Computed values

| Crystal | Symmetry | System | Theory | Remark | Result |
|---|---|---|---|---|---|
| SiC | P6₃mc | cleavage along the (0001) plane, wurtzite, cleavage between layers spaced by 1.90 Å, complementary Si- and C-terminated faces | r2SCAN | - | maximum atomic moment m_max at a rigid cleavage opening of 1.4 Å 0.29 μ_B; maximum atomic moment m_max at a rigid cleavage opening of 1.9 Å 0.39 μ_B; maximum atomic moment m_max at a rigid cleavage opening of 2.6 Å 0.43 μ_B; maximum atomic moment m_max at a rigid cleavage opening of 3.6 Å 0.44 μ_B |
| NbAs | I41md | free-standing 2.95 nm thick (001) film, 20 atomic layers, unlike faces with the top one Nb-terminated | r2SCAN | magnetic here, unlike the bulk, perhaps spuriously | largest local magnetic moment on any atom 1.23 μ_B; lowest site magnetic moment (largest moment taken as positive) -0.05 μ_B; sum of local magnetic moments per 20-atom cell 1.25 μ_B |
| Ru | P6₃/mmc | (0001) cleavage through a layer of substitutional As on Ru sites, As coverage 3.95 atoms nm⁻² or 1 per 4 primitive 1×1 cells, no net cell charge, cleavage through a 2.13 Å interlayer gap | r2SCAN | r2SCAN probably overstates the clean faces' magnetism | maximum atomic moment m_max at a rigid cleavage opening of 0.65 Å 0.40 μ_B; maximum atomic moment m_max at a rigid cleavage opening of 0.9 Å 0.52 μ_B; maximum atomic moment m_max at a rigid cleavage opening of 1.4 Å 0.60 μ_B; maximum atomic moment m_max at a rigid cleavage opening of 2.2 Å 0.63 μ_B; maximum atomic moment m_max in the large-separation limit of rigid cleavage 0.62 μ_B |
| Rh | Fm3̄m | (111) cleavage through a layer of substitutional Pd on Rh sites, Pd coverage 4.0 atoms nm⁻² or 1 per 4 primitive 1×1 cells, no net cell charge, cleavage through a 2.19 Å interlayer gap | r2SCAN | r2SCAN probably overstates the clean faces' magnetism | maximum atomic moment m_max at a rigid cleavage opening of 1.4 Å 0.56 μ_B; maximum atomic moment m_max at a rigid cleavage opening of 2.2 Å 0.66 μ_B; maximum atomic moment m_max in the large-separation limit of rigid cleavage 0.65 μ_B |
| WC | P6̄m2 | free-standing [101̄0] nanowire (d = 0.97 nm), wire stoichiometry W₁₈C₁₈, 36 atoms in the 1D unit cell | PBEsol on rescaled r2SCAN geometries | functionals differ widely on its moments | largest local magnetic moment on any atom 0.00 μ_B |
| AlP | F4̄3m | cleavage along the (111) plane, cleavage between adjacent Al and P planes spaced 2.37 Å apart | r2SCAN | may depend on the slab's thickness | maximum atomic moment m_max in the large-separation limit of rigid cleavage 0.16 μ_B |
| Ni | Fm3̄m | free-standing [100] nanowire (d = 0.59 nm), 9 atoms/cell | r2SCAN on rescaled PBEsol geometries | - | largest local magnetic moment on any atom 0.88 μ_B; lowest site magnetic moment (largest moment taken as positive) 0.85 μ_B; sum of local magnetic moments per 9-atom cell 7.83 μ_B |
| TiBaO₃ | P4mm | cleavage along the (001) plane, tetragonal perovskite, asymmetric O/Ba cut between planes spaced 1.97 Å | r2SCAN | in r2SCAN the structure is unstable, or nearly so, even before it's strained | maximum atomic moment m_max at a rigid cleavage opening of 3.6 Å 0.08 μ_B |
| ScAl | Pm-3m | free-standing 0.6 nm diameter [100] nanowire, 5 atoms per repeat, as Al3Sc2 | r2SCAN | magnetic here, unlike the bulk, perhaps spuriously; functionals differ widely on its moments; another spin state competes | largest local magnetic moment on any atom 0.17 μ_B; lowest site magnetic moment (largest moment taken as positive) -0.02 μ_B; sum of local magnetic moments per 5-atom cell 0.16 μ_B |
| W₂N | I4₁/amd | free-standing [110] nanowire (d = 0.55 nm), wire stoichiometry W₈N₄, 12 atoms in the 1D unit cell | PBEsol on rescaled r2SCAN geometries | partly reconstructed from the ideal cut; functionals differ widely on its moments; its moments gain little, and may vanish with more k-points | largest local magnetic moment on any atom 0.06 μ_B; lowest site magnetic moment (largest moment taken as positive) 0.00 μ_B; sum of local magnetic moments per 12-atom cell 0.09 μ_B |
| Al₃Ru₂ | I4/mmm | free-standing [100] nanowire (d = 0.63 nm), wire stoichiometry Al₄Ru₃, 7 atoms in the 1D unit cell | RPBE on rescaled r2SCAN geometries | its moments gain little, and may vanish with more k-points | largest local magnetic moment on any atom 0.09 μ_B; lowest site magnetic moment (largest moment taken as positive) 0.00 μ_B; sum of local magnetic moments per 7-atom cell 0.19 μ_B |
| TiAl₃ | I4/mmm | free-standing (112) nanofilm (thickness 1.37 nm), D0₂₂ (tI8) structure, thickness 6 atomic layers | r2SCAN | magnetic here, unlike the bulk, perhaps spuriously; functionals differ widely on its moments | largest local magnetic moment on any atom 0.73 μ_B; lowest site magnetic moment (largest moment taken as positive) -0.03 μ_B; sum of local magnetic moments per 24-atom cell 1.52 μ_B |
| ZrAl₃ | I4/mmm | free-standing [110] nanowire (d = 0.48 nm), Strukturbericht D0₂₃, 6 atoms per translational repeat, stoichiometry Al₄Zr₂ | r2SCAN | magnetic here, unlike the bulk, perhaps spuriously; a lower magnetic state may have been missed | largest local magnetic moment on any atom 0.44 μ_B; lowest site magnetic moment (largest moment taken as positive) -0.03 μ_B; sum of local magnetic moments per 6-atom cell 0.86 μ_B |